Simulation summary

When Mo-site-doped 2H-MoS2 (P63/mmc) with an atomic ratio Nb/(Mo + Nb) of 3.12% (5.8×10²⁰ cm⁻³) (bulk layered material, ordered neutral dopants, lattice constants fixed at pristine r2SCAN+rVV10 values, SOC neglected) is calculated with HSE06 on r2SCAN+rVV10 geometries (remark: not checked against measurements), the energy of the conduction valley at K relative to the valley between Γ and K (undoped host) is -0.001 eV and the change on doping in the energy of the conduction valley at K relative to the valley between Γ and K is 0.013 eV.

We ran DD-PBE0 on HSE06 geometries on Al on Y's site next to interstitial O in cubic Y2O3 (Ia-3) (charge +1, spin 1/2, on the Y site with 6 O at a mean 2.28 Å, about C1 symmetry, nucleus: Y with 6 O at 2.22 to 2.36 Å, 2.32 Å from the atom with the most spin) (remark: this charge is never the stable one; the isotropic part lacks core polarization) and found that its isotropic HFCC of ⁸⁹Y is 5.66 MHz and its ⁸⁹Y dipolar hyperfine coupling constant T (A∥ = A_iso + 2T) is 0.16 MHz.

We ran r2SCAN+rVV10 on the band of the O-H stretch of hydrogen-bonded OH bonded to Hf and Si (one mode per cell) at the reacting site before the step O-HfBr3* + H2O → O-HfBr2(OH)* + HBr (earlier: HfBr4 binds at O-H and loses Br as HBr) on α-cristobalite SiO2(101) surface with 4.9 single silanol groups per nm² (cell covering 1.6 square nanometres) (remark: such values missed their lab check in r2SCAN+rVV10; rough for a hydrogen-bonded group) and found that its Morse-estimated fundamental ν01 is 3296 1/cm.

When gaseous TaH2Cl (name: chlorodihydridotantalum) is calculated with binary-encounter-Bethe (BEB) theory on G0W0 levels//ωB97X-D3(BJ) (remark: not checked against measurements), the electron collisional ionisation rate coefficient in a Maxwellian plasma with kT_e = 2 eV is 5.4e-16 m³/s, the electron collisional ionisation rate coefficient in a Maxwellian plasma with kT_e = 3 eV is 3.6e-15 m³/s, the electron collisional ionisation rate coefficient in a Maxwellian plasma with kT_e = 5 eV is 1.9e-14 m³/s and the electron collisional ionisation rate coefficient in a Maxwellian plasma with kT_e = 10 eV is 8.6e-14 m³/s.

We ran DD-PBE0 on chlorine incorporated in place of oxygen in an amorphous In-Ga-O network (In-to-Ga ratio of 3 to 1) (remark: a learned potential made the glass; not checked against measurements; some sites trap no further electrons; some of its traps are shallow in r2SCAN, and may ionise in a larger cell) and found that its standard deviation over sites of the Fermi level at which charge states +1 and -1 have equal formation energy is 0.47 eV.

When the reaction SiCl2CH2CHCH2* → SiClCH2CHCH2* + Cl* on Ni/Si-terminated NiSi(010) (axes b < a < c) is calculated with harmonic transition-state theory on RPBE//rev-vdW-DF2, the log10(kf/s⁻¹) at 200 °C is 10.2, the log10(kf/s⁻¹) at 300 °C is 10.6, the log10(kf/s⁻¹) at 400 °C is 10.9 and the base-10 logarithm of the per-site reverse rate constant in s⁻¹ at 300 °C and unit coverages is 8.1.

We ran DFT (r2SCAN) on a H_i center in antiferrodistortive STO (charge +1, C1 but nearly C2v symmetry, atom: the defect's H, with 1 O, 2 Ti and 2 Sr as neighbours) (remark: the perfect host has unstable modes in r2SCAN) and found that its H···O distance to the nearest acceptor that the O–H bond points toward is 2.03 Å, its donor–acceptor distance d(O···O) for the closest acceptor faced by O–H is 2.69 Å and its O-H···O angle to the nearest acceptor that the O-H bond points toward is 124 °.

We ran hybrid DFT (HSE06) on Mg_In-Sn_In in bixbyite indium(III) oxide (Ia-3) (charge +1, spin 1/2, on the In site with 6 O at a mean 2.18 Å and the In site with 6 O at a mean 2.19 Å, about C1 symmetry, nucleus: O with 1 Mg at 2.09 Å and 2 In at 2.29 Å, with the most spin) and found that its l = 1 component of the spin population in the atom's PAW sphere is 0.620 electrons.

We ran HSE06 on r2SCAN+rVV10 geometries on P42/nmc tetragonal Hf0.5Zr0.5O2, Al on 12.5% of cation sites, compensating O vacancies on 3.12% of O sites (0% biaxial strain relative to the polar phase's (001) plane, lowest-energy orientation for this phase, one Hf14Zr14Al4O62 SQS cell) (remark: not checked against measurements; a more distorted form of the stress-free polar phase is lower; the tetragonal cell is distorted, and is tetragonal only on average) and found that its HOMO energy relative to the polar Pca2_1 film, anion-aligned is -0.02 eV and its conduction-band-minimum shift from the polar Pca21 film's value, anion-aligned is 0.53 eV.

When Sb_Si-Se_Si in diamond cubic silicon (charge 0, spin 1/2, about C3v symmetry, nucleus: Si with 4 Si at 2.35 to 2.36 Å, 3.86 Å from the atom with the most spin, mean of 3 alike) is calculated with DD-PBE0 on HSE06 geometries (remark: probably depends on the cell's size), the integrated spin magnetization in the atom's Voronoi volume is 0.010 electrons.

We ran RPBE on a lone Al ad-atom on Ir(110) (remark: the same calculation in r2SCAN+rVV10 missed its lab check on barriers) and found that its hopping diffusion barrier E_hop along the lowest-barrier direction is 0.282 eV, its hopping diffusion barrier along the second easiest direction is 1.184 eV and its exchange-mechanism migration barrier of the adatom at the surface is 0.839 eV.

We ran r2SCAN+rVV10 on the etch step (*Sb)2(*SbF)GaF → the surface without it + GaF(g) (GaF leaving; once the site has reacted with 1 F2) on bare GaSb(110) (1.58 nm² cell) (remark: not checked against measurements) and found that its energy of reaction with the products at infinite separation is 1.88 eV and its E_des of the gaseous product is 0.99 eV.